crystal & system & method & remark & result \\
\hline
amorphous In-Ga oxide (In:Ga = 2:1) & Ga atom (neighbours O at 1.86, 1.86, 1.86 and 2.15 Å; nearest metal Ga at 2.88 Å; 1.82 Å from the defect) at an O vacancy (charge +1; the missing O was bonded to 2 In and 2 Ga; nearest metals Ga at 1.8 Å, Ga at 1.9 Å, In at 2.6 Å, In at 2.9 Å and Ga at 3.4 Å) & HSE06 on r2SCAN geometries & a learned potential made the glass; this form is never the stable one in HSE06 & l = 0 component of the spin population in the atom's PAW augmentation sphere 0.018 electrons; l = 1 projected spin population in the atom's PAW augmentation sphere 0.036 electrons; atomic d spin population ρ$_{d}$ within the PAW radius 0.013 electrons \\
amorphous SiO$_{2}$ with 4.1 × 10¹⁴ Si-CH$_{3}$ groups/cm² & etch step (*O)3Si(CH3) + HF(g) + HF(g) → (*O)3SiF + CH4(g) + HF(g) (HF replacing CH3, with a second HF as the proton's relay), Si site with initial Si-O bond lengths of 1.62, 1.64 and 1.67 Å and Si-C of 1.85 Å, cleavage of the 1.85 Å bond, 1.45 nm² surface cell & r2SCAN+rVV10 & one patch of a glass that a learned potential made; one site of one small amorphous model; charges from the smooth valence density & q$_{Bader}$(reacting Si) at the TS 3.15 e; q$_{Bader}$(reacting C) at the TS -0.66 e \\
TiN(111), with a full layer of O in the places of the next N, and H on one O in three, carrying the product of O-H* + RuCp2 → O-Ru(C5H5)* + CpH & reaction Ru(C5H5)* + H2 → RuH* + CpH, surface cell area 0.93 nm² & r2SCAN+rVV10 & not checked against measurements; a higher saddle may lie on the way; an unconfirmed saddle; its electronic state is in doubt; the saddle covers only an earlier part of the step & reaction barrier from the adsorbed state 1.99 eV; energy of the transition state with respect to the separated reactants 1.88 eV \\
amorphous In-Zn mixed oxide with a molar In-to-Zn ratio of 1:3 & O atom (bonded to 1 In and 3 Zn; 2.76 Å from the defect) at an O vacancy holding two H (charge +2; as one H on metal and a hydroxyl; the missing O was bonded to 2 In and 2 Zn; nearest metals Zn at 1.8 Å, Zn at 2.3 Å, In at 2.5 Å, In at 2.6 Å and Zn at 2.8 Å) & HSE06 on r2SCAN geometries & such values missed their lab check; a learned potential made the glass; the sign means little, as η is near 1 & electric quadrupole coupling constant C_Q of the O-17 nucleus -1.06 MHz \\